DFT results

Calculations on Pt3FeB4 [#25] (using the FeNi3B4 cell parameters) with TM yield a mean density of states in a window of roughly ±0.2 eV centred on EF of 0.301 states/eV per atom. With HSE06, we obtain for MgPd2Ag [P4/mmm] a mean density of states in a window of roughly ±0.2 eV centred on EF of 0.208 states/eV per atom and a mean carrier speed at the Fermi energy of 9.008 10⁵ m/s. Calculations on Rh7Ti [#225] (ε_biax = -2% in the (110) plane) with PBEsol (remark: doubtful: the k-mesh, or the interpolation on it, may be too coarse) yield a mean density of states in a window of roughly ±0.2 eV centred on EF of 0.832 states/eV per atom. Calculations on Rh4GaGe3 [R3] (on the lattice of Fe4GaGe3) with PBEsol yield a mean density of states in a window of roughly ±0.2 eV centred on EF of 0.495 states/eV per atom. With r2SCAN, we obtain for Y4CuZnGa2 [R-3m] (on the lattice of Sc4CuZnGa2) a mean density of states in a window of roughly ±0.2 eV centred on EF of 0.725 states/eV per atom. Calculations on Pt2S3 [#166] with rev-vdW-DF2 yield a mean density of states in a window of roughly ±0.2 eV centred on EF of 0.241 states/eV per atom. With HISS, we obtain for PbCd4Te5 [#166] (remark: doubtful) a mean density of states in a window of roughly ±0.2 eV centred on EF of 0.120 states/eV per atom. With AM05, we obtain for D022 Pd3Nb [#139] (P = 4 GPa) a mean density of states in a window of roughly ±0.2 eV centred on EF of 0.454 states/eV per atom and a mean carrier speed at the Fermi energy of 4.666 10⁵ m/s. Calculations on Mg2Ti4CN [P-3m1] (on the lattice of Mg2Zr4CN) with PBEsol yield a mean density of states in a window of roughly ±0.2 eV centred on EF of 0.902 states/eV per atom. With vdW-DF-cx, we obtain for InAu6Ba2 [#225] (remark: doubtful) a mean density of states in a window of roughly ±0.2 eV centred on EF of 0.263 states/eV per atom. With r2SCAN-L, we obtain for Al5N2As2Sb [#8] a mean density of states in a window of roughly ±0.2 eV centred on EF of 0.114 states/eV per atom. With PBEsol, we obtain for Ga2Ni4YLa [#187] (+3.6% biaxial strain parallel to (0001), zero out-of-plane strain) a mean density of states in a window of roughly ±0.2 eV centred on EF of 0.647 states/eV per atom, a strain-induced change in total energy of 34.25 meV per atom and a mean in-plane stress (negative in compression) of 8.452 GPa. With WC, we obtain for Co [R-3m] a mean density of states in a window of roughly ±0.2 eV centred on EF of 0.928 states/eV per atom, a mean carrier speed at the Fermi energy of 3.398 10⁵ m/s, a spin polarization around the Fermi energy of -67.65 % and a largest atomic spin magnetic moment of 1.703 μ_B. In the lab, Co (phase not stated) shows an ordered moment of 1.71 μB (for Co, net of 3d and 4s parts, neutron diffraction). With r2SCAN, we obtain for Pb2Rh3Ba [#191] a mean density of states in a window of roughly ±0.2 eV centred on EF of 0.414 states/eV per atom. Calculations on HgAg2SbTe4 [#121] with HSE06 yield a mean density of states in a window of roughly ±0.2 eV centred on EF of 0.367 states/eV per atom. Calculations on Au5Ag2 [#166] with r2SCAN yield a mean density of states in a window of roughly ±0.2 eV centred on EF of 0.267 states/eV per atom. With LDA, we obtain for SnPd4Sb [#99] a mean density of states in a window of roughly ±0.2 eV centred on EF of 0.462 states/eV per atom. With PBEsol, we obtain for ordered Hf1.5Zr0.5NTe [#156] a mean density of states in a window of roughly ±0.2 eV centred on EF of 0.418 states/eV per atom, an isotropic shear modulus μ (Hill approximation) of 85.29 GPa, an E_Hill of 216.3 GPa, a c11 of 251.6 GPa, a c12 of 87.58 GPa and a c13 of 112.0 GPa. Calculations on Zn2MgCa3N2Sb2 [#6] (using the Ca3MgZn2N2As2 cell parameters) with LDA yield a mean density of states in a window of roughly ±0.2 eV centred on EF of 0.126 states/eV per atom. With vdW-DF-C09, we obtain for Al3CuIr3 [#160] (ε_biax = -1.2% in the (10-10) plane) a mean density of states in a window of roughly ±0.2 eV centred on EF of 0.617 states/eV per atom. With LDA, we obtain for MgCo2Si [#225] a mean density of states in a window of roughly ±0.2 eV centred on EF of 0.509 states/eV per atom, a mean carrier speed at the Fermi energy of 2.879 10⁵ m/s, an isotropic shear modulus μ (Hill approximation) of 102.7 GPa, an E_Hill of 262.6 GPa, a c11 of 307.9 GPa and a c12 of 142.9 GPa. With PBEsol, we obtain for FeRh5 [#123] (P = 5 GPa) (remark: not the ground state) a mean density of states in a window of roughly ±0.2 eV centred on EF of 1.248 states/eV per atom, a spin polarization around the Fermi energy of 3.88 %, a largest atomic spin magnetic moment of 2.309 μ_B and an orbital magnetic moment μL of the most magnetic species of 0.058 μ_B. Calculations on LiPd3La4 [#25] (using the La4Au3Li cell parameters) with vdW-DF-cx yield a mean density of states in a window of roughly ±0.2 eV centred on EF of 0.966 states/eV per atom. With HSE06, we obtain for La2Sc4P2S [Cm] a mean density of states in a window of roughly ±0.2 eV centred on EF of 0.629 states/eV per atom. With r2SCAN+SOC, we obtain for AlZn2Y [#194] a mean density of states in a window of roughly ±0.2 eV centred on EF of 0.205 states/eV per atom. With PBEsol, we obtain for MgRu2P [Cmcm] a mean density of states in a window of roughly ±0.2 eV centred on EF of 0.575 states/eV per atom. With optB88-vdW, we obtain for ordered Ba0.5Sr0.5RuO3 [#44] a mean density of states in a window of roughly ±0.2 eV centred on EF of 0.589 states/eV per atom, a spin polarization around the Fermi energy of -4.23 % and a largest atomic spin magnetic moment of 0.993 μ_B. Calculations on Ta2LaNaO6 [#225] with WC yield a mean density of states in a window of roughly ±0.2 eV centred on EF of 0.281 states/eV per atom. With LDA, we obtain for Ga5N4As [#160] a mean density of states in a window of roughly ±0.2 eV centred on EF of 0.076 states/eV per atom. With PBEsol, we obtain for PtTe [#194] (using the MgTe cell parameters) a mean density of states in a window of roughly ±0.2 eV centred on EF of 0.697 states/eV per atom and a mean carrier speed at the Fermi energy of 5.014 10⁵ m/s. With HSE06, we obtain for tetragonal YC2 [#139] (+2% axial strain in the [110] direction) a mean density of states in a window of roughly ±0.2 eV centred on EF of 0.219 states/eV per atom, a mean carrier speed at the Fermi energy of 10.49 10⁵ m/s, a strain-induced change in total energy of 3.453 meV per atom and a uniaxial stress (tension positive) of 3.830 GPa. Calculations on Zn3Cu2Ni3 [#71] with PBEsol yield a mean density of states in a window of roughly ±0.2 eV centred on EF of 0.380 states/eV per atom.